{"compound": "m-hafnium(IV) oxide", "system": "Rh_Hf center, net spin 0 μB at charge -3 and 1 μB at charge -4, in a metastable form at charge -3", "method": "HSE", "remark": "a lower electronic state was found; one charge is never the lowest (negative U); such energies were too low in their lab check", "vertical optical transition energy for electron ionization at q = -4 [eV]": 2.34}